Simulation summary

ScSeI [Pmmn] by r2SCAN+rVV10 => E above hull 0.0 meV per atom, crystal binding energy relative to isolated atoms 4.53 eV/atom, mass density 4.51 g cm⁻³, ΔH_f (incl. SOC) -1.730 eV/atom